DFT results

Crystal; Symmetry; Case; Functional; Remark; Result
antipolar Pbca ZrO2 with cation-site fractions of 6.25% Mo and 3.12% compensating vacancies; -; relaxed lattice parameters and positions (zero stress), one Zr29Mo2O64 SQS, no configurational averaging; r2SCAN+rVV10; not checked against measurements; energy relative to the polar Pca21 phase -5.6 meV per formula unit
bare α-Al2O3(0001); -; etch step CHF3(g) → CF2 (near the surface, with no covalent bond to it) + F (on 1 Al) + H (on 1 O) (CHF3 breaking its C-F bond), 1.37 nm² cell; HSE06-D3(BJ)//r2SCAN+rVV10; not checked against measurements; "adsorption energy before reaction (negative if bound) -0.73 eV; reaction energy (from the separated reactants to the product) -0.12 eV"
the aqueous equilibrium [Pd(H2O)4]²⁺ + C3H4N2 ⇌ [Pd(C3H4N2)(H2O)3]²⁺ + H2O; -; ligand, in any protonation state: pyrazole; ωB97M-V/SMD//B3LYP-D4 with 12 explicit outer waters plus a DLPNO-CCSD(T) correction found without them; "the same calculation in ωB97M-V/SMD missed its lab check; the method's mean absolute error on like measurements is 2.3 log units; a structure keeps a stray imaginary mode"; log10 of the binding constant at 25 °C 10.0
polar o-ZrO2 with 18.8% of the cations replaced by Sn; -; stress-free, single Zr26Sn6O64 special quasirandom structure, lowest-barrier path found without constraints for polarization reversal in 32 formula units; LDA; not checked against measurements; switching barrier 26.1 meV per formula unit
monoclinic gallia; -; vacancy-mediated Ti diffusion on the Ga sublattice, path: the lowest for long-range travel along one line, charge -2; r²SCAN; not checked against measurements; "migration barrier 2.51 eV; migration volume (positive if pressure raises the barrier) 4.2 Å³; slope of the migration barrier with tensile biaxial strain in the (001) plane 11 meV/%; slope of the migration barrier with tensile strain under uniaxial stress along [100] 77 meV/%"
CH2CHCH2 adsorbed on Co(0001); -; slab area 0.85 × 10⁻¹⁴ cm² per cell; rev-vdW-DF2; -; "work function (1.2 per nm²) 4.36 eV; mean Bader charge per adsorbate (1.2 per nm²) -0.52 e; work function (2.4 per nm²) 3.80 eV; mean Bader charge per adsorbate (2.4 per nm²) -0.58 e; work function (3.5 per nm²) 3.44 eV; mean Bader charge per adsorbate (3.5 per nm²) -0.62 e"
reaction Mo((CH3)3CN)2Cl2(g) + 1/3 O3(g) → Mo(s) + 2 CH3C(CH3)NH(g) + 1/2 C2H4(g) + CO(g) + 2 HCl(g); -; -; ωB97M(2) with measured sublimation enthalpies; the same calculation in ωB97M-V missed its lab check; reaction enthalpy at 298 K 0.62 eV
Si44N62H26 model of a-SiN:H with 20% hydrogen content; -; one H2O molecule, bottleneck of one cell, d(center–nearest atom) = 0.62 Å in the unperturbed host, guest–host d_min = 1.40 Å for H···H; r2SCAN on r2SCAN+rVV10 geometries; "not checked against measurements; the glass is a bond-switching model; for the intact gas, which may also react with the glass"; "barrier to permeation (highest point of the easiest path through the glass, relative to the free gas) 1.86 eV; barrier to diffusion (highest point of the easiest path through the glass, relative to the lowest site) 2.33 eV"
added In atom in a-Si:H (H content 10 at.%); -; lowest-energy site per supercell, averaged over supercells; DD-PBE0 on r2SCAN geometries; "not checked against measurements; a learned potential made the glass; an electronic state is unsure; charge or spin leaves the guest in some cells; inside a band"; transition level above valence band (+3/+1) -0.15 eV
formation of the CO⁺/SiCl2⁻ ion pair in electron collisions with free SiCl2(CO) molecules; -; -; ωB97M-V//ωB97X-D3(BJ); not checked against measurements; thermochemical threshold energy at 0 K 13.19 eV
single gas-phase pair of neutral Zr and Ag atoms; -; lowest state identified, spin-unrestricted SCF; scalar-relativistic r2SCAN; -; "expectation value of S² (0.7 Å apart) 3.79; expectation value of S² (0.8 Å apart) 3.79; expectation value of S² (0.9 Å apart) 3.79; expectation value of S² (1 Å apart) 3.79; expectation value of S² (1.1 Å apart) 3.78; expectation value of S² (1.2 Å apart) 3.78"
slab model of the tetragonal Hf0.5Zr0.5O2 (110) surface (P42/nmc, free-standing, 6 cation layers); -; indexed with a = 3.6 Å, b = 3.6 Å, c = 5.2 Å, Hf and Zr on alternating planes, each surface with 2 NH in place of O per 26 Å²; HSE06 on r2SCAN+rVV10 geometries; "not checked against measurements; it may have no barrier to the lower form; sensitive to the arrangement of H; only metastable; the k-mesh can miss a band edge"; electron affinity (from the bulk band edge, mean of both faces) 0.76 eV
Si2N2O; Cmc21; Zn migration by the interstitial mechanism, path: the lowest for long-range travel along one line, charge 0; PBEsol; not checked against measurements; "migration barrier 0.43 eV; migration volume (positive if pressure raises the barrier) 1.3 Å³; slope of the migration barrier with tensile biaxial strain in the (001) plane -57 meV/%; slope of the migration barrier with tensile strain under uniaxial stress along [100] -4 meV/%"
B substituting for Si at the Σ3 (112)[1-10] symmetric tilt grain boundary in fluorite CoSi2; -; 0.96 at/nm² of solute; LAK + Landauer transport; "the same calculation in r2SCAN missed its lab check on pure metals' clean boundaries; may not be converged"; "specific resistance added to the clean boundary's 0.070 fΩ m²; specific resistance 1.87 fΩ m²; mean electron reflection probability 60.1 %; Landauer conductance per area 0.3211 ×10¹⁵ S/m²"
diffusion of Ga along the boundary of a Σ7 (321)[-111] symmetric tilt bicrystal of fcc Au; -; -; r²SCAN; this method missed its lab check; "activation energy including any defect formation (along [-111]) 0.75 eV; activation energy including any defect formation (along [1-45]) 0.75 eV; activation energy in the easiest direction minus the bulk's 0.12 eV; activation energy in the easiest direction minus the bulk's, plus the segregation energy -0.43 eV"
aminated (001) monoclinic HfO2 covered by 3.8 bridging NH2 and 3.8 bridging OH per square nanometre; -; etch step *Hf + *OH + HBr(g) → *Hf-Br + H2O(g) (HBr turning OH into H2O), periodic surface cell, 1.06 nm² in area; RPBE//r2SCAN+rVV10; "not checked against measurements; a lower path may exist; other bonds change too; the surface is metastable, as it has a lower form"; "reverse barrier (from the adsorbed products) 1.01 eV; overall barrier (largest rise from any state to a later one, desorption included) 1.14 eV"
perovskite-phase CaTiO3; -; (001) film at +2% biaxial strain, space group Pmn21, pseudocubic axes a ≤ b; r2SCAN+rVV10; "this method missed its lab check; the cell is polar, so this may be a frozen ferroelectric's response; r2SCAN+rVV10 missed a lab check of how strain shifts anatase's soft mode"; "soft-mode frequency along a 124 cm-1; soft-mode frequency along b 124 cm-1; soft-mode frequency along c 147 cm-1; soft-mode share of the ionic permittivity along a 0.11; soft-mode share of the ionic permittivity along b 0.11; soft-mode share of the ionic permittivity along c 0.18"
clean Si(001)-2×1, strained by +3.0% in its plane; -; "reaction C (second layer) + Si (top layer) → C (top layer) + Si (second layer) (direct exchange between the top two layers; the two bonded atoms swap places directly, with no adatom or vacancy to help), 2.51 nm² cell"; RPBE//r2SCAN+rVV10; "not checked against measurements; a bare dimer is flat rather than buckled in some state; a structure isn't fully relaxed; its electronic state is in doubt; on this stretched face a flat dimer may be lower; the path was followed in a higher electronic state; the surface rearranged as it relaxed"; "activation barrier (from an intermediate) 1.42 eV; reverse barrier (from an intermediate) 1.94 eV"
gas-phase reaction HfCpCl3 + Si(OH)(OSiH3)3 → Hf(OSi(OSiH3)3)Cl3 + CpH; -; "second reactant: a molecular model of a lone silanol; surface modeled: silica"; ωB97X-D3(BJ); -; "Hf-C distance (reacting bond in the first reactant) 2.47 Å; Hf-C Mayer bond order (reacting bond in the first reactant) 1.82; Hirshfeld charge on the Hf in the first reactant 0.56 e; H-O distance (reacting bond in the second reactant) 0.96 Å; H-O Mayer bond order (reacting bond in the second reactant) 0.93"
structural model 4 of SiO2 on (001)-oriented Si; -; "Si atom (bonded to 3 Si at 2.33 to 2.36 Å; 0.0 Å from the defect's centre; 1.1 Å into the Si from the interface) at a Si dangling bond (backed by three Si, a centre of the Pb family) (charge -1; 1.1 Å into the Si from the interface) in a stack"; r2SCAN ΔSCF on HSE06 geometries; "atoms' shifts narrowly missed their lab check; one small model of the interface; the frozen core made Si's shifts 12% too large in test molecules"; core-level Si 2p binding-energy shift (relative to the same atom without the defect) -1.64 eV
the reaction CH2NH* → CH2N* + H* on Si-terminated C54-TiSi2(111); -; -; r2SCAN+rVV10//rev-vdW-DF2; not checked against measurements; reaction energy (each species adsorbed separately) 0.40 eV
non-crystalline Ga-Zn oxide of metal composition Ga:Zn = 5:1; -; "O atom (bonded to 3 Ga; 3.73 Å from the defect) at interstitial H (charge -1; as a hydroxyl; nearest metals Zn at 2.4 Å, Ga at 2.4 Å, Ga at 2.9 Å, Ga at 3.1 Å and Ga at 3.6 Å)"; HSE06 on r2SCAN geometries; "such values missed their lab check; a learned potential made the glass; metals trap two of the electrons, and in HSE06 such forms are almost never as stable as charge +1; includes a lasting rearrangement of the glass"; quadrupole coupling C_Q of ¹⁷O 5.60 MHz
wurtzite Al0.67Sc0.33N doped with Mg on 18.8% of cation sites and charge-compensated by vacancies on 6.25% of the N sites; -; no applied stress, one SQS realization with cell contents Al23Sc16Mg9N45, uniformly poled (one domain); r²SCAN; the same calculation in r2SCAN+rVV10 missed its lab check; "piezoelectric constant d33 52.8 pm/V; piezoelectric constant d31 -16.7 pm/V; piezoelectric constant d15 -2.1 pm/V; piezoelectric constant d33,f of a clamped film (along c) 23.06 pm/V"
bare Ru(0001); -; "reaction HfCl4 → HfCl3* + Cl* at a full inhibitor layer of C6H6 (bound by C6H6 → C6H6*; 2.5 per nm²), 1.57 nm² cell"; r2SCAN+rVV10; the inhibitors move aside, over an unknown barrier; "reacting Hf-Cl distance at the transition state 3.59 Å; reacting Cl-Ru distance at the transition state 2.53 Å"
Pca2_1 Hf0.5Zr0.5O2:(Gd,Ge) with 6.25% Gd and 3.12% Ge on the cation sublattice and 1.56% charge-compensating V_O on the O sublattice; -; 0 GPa, one Zr15Hf14Gd2GeO63 quasirandom supercell, spatially uniform +P to −P switching, tetragonal pathway; r²SCAN; "the same calculation in r2SCAN+rVV10 missed its lab check; real films switch at far lower fields"; "intrinsic coercive field from the path's steepest slope (forward) 7.7 MV/cm; intrinsic coercive field from the path's steepest slope (backward) 5.9 MV/cm"
aqueous cleavage of the Si-Si bond of Si(BH3⁻)(SiH3)(OH)-SiH3 (a cluster model of silicon with boron) by OH⁻; -; with 3 extra explicit water molecules and 1 M etchant, via an associative route; r2SCAN-D4/SMD//B3LYP-D4; "this method missed its lab check; the change with temperature is unreliable; continuum solvation is poor at so high a charge"; log10 of the Eyring rate per bond in s⁻¹ (80 °C, 1 mol/L of etchant) 0.3
an isolated pair of neutral Mn and Pt atoms; -; lowest electronic state found, head-on collision, by centre-of-mass energy; scalar-relativistic r2SCAN; not checked against measurements; "distance of closest approach (at 300 eV) 0.859 Å; distance of closest approach (at 1000 eV) 0.646 Å; distance of closest approach (at 3000 eV) 0.4674 Å"
amorphous SiO2 with 4.1 OH per nm²; -; "reaction [C5H9O2]* + MoCl5 → Cl* + [C5H9O2]MoCl4 at a full inhibitor layer of pivalic acid (bound by tBuCOOH + OH* → C5H9O2* + H2O; 2.8 per nm²), 1.45 nm² cell"; HSE06-D3(BJ)//r2SCAN+rVV10; "not checked against measurements; an unconfirmed saddle; one patch of a glass that a learned potential made; the slab has a lower form"; "transition-state energy (relative to the separated reactants) 0.10 eV; activation barrier (from the adsorbed state) 1.07 eV"
amorphous SiO2 with one OH group to six Si (modelled as Si36O75H6); -; one Ar atom, at one cell's lowest site, centred 3.49 Å from the nearest atom of the undisturbed glass, closest contact Ar to O 3.49 Å; r2SCAN on r2SCAN+rVV10 geometries; "not checked against measurements; the glass is a bond-switching model"; solution energy (from the free gas, negative if bound) -0.09 eV
H at an O vacancy site in amorphous In Ga oxide with In and Ga in the atomic ratio 3:1; -; site-averaged value; r²SCAN; "a learned potential made the glass; not checked against measurements; in r2SCAN it would probably ionise first at some sites"; "lowest single-hop barrier (charge +1, from H on metal to a hydroxyl) 1.15 eV; lowest single-hop barrier (charge +1, H moves among the metals) 1.63 eV"
nickel monosilicide; Pnma, No. 62; random vacancies on the Si sublattice, 12% of Si sites, equivalent to 6.2 per 100 total lattice sites; PBEsol; "many defects may have changed form on relaxing; a cell changed shape, which a film might not allow"; "root-mean-square displacement of the atoms from their lattice sites 0.23 Å; largest principal strain against the perfect crystal at equal volume (in any cell, uncertain by up to 2 points) 9.8 %"
a-InGaZnO4 (low density, 4.75 g/cc); -; "O atom (bonded to 1 In, 1 Ga and 2 Zn; 2.64 Å from the defect) at an O vacancy holding two H (charge 0; as two H on metals; the missing O was bonded to 2 In, 1 Ga and 1 Zn; nearest metals In at 2.0 Å, Ga at 2.3 Å, In at 2.5 Å, Zn at 2.5 Å and Zn at 3.4 Å)"; r²SCAN; "such values missed their lab check; a learned potential made the glass"; "quadrupole coupling C_Q of ¹⁷O -2.64 MHz; field-gradient asymmetry η 0.83"